Computed values

formula, symmetry, case, functional, H − H(P42/mnm) [meV per atom]
carbon diselenide, No. 60, at 2 GPa, PET-MAD-S 1.6+D3(BJ) (machine-learned potential), -16.45